{"formula": "gaseous BaF2", "xc": "PBE0-D3(BJ)", "Ba-F bond length (central atom to ligand) [Å]": 2.206, "partial charge on the central Ba from IAO population analysis [e]": 1.95, "net Bader charge on the Ba center [e]": 1.65}